First-principles data

With rev-vdW-DF2//r²SCAN+rVV10, we obtain for the reaction Al(OiPr)2* + F* + iPrOH(g) → Al(OiPr)3* + HF(g) at the added Al atom (originally bonded to 5 F) on α-AlF3(01-12) with an added AlF3 monomer (1.92 nm² surface cell) (remark: not checked against measurements) a reaction energy of the ligand's uptake of 0.29 eV.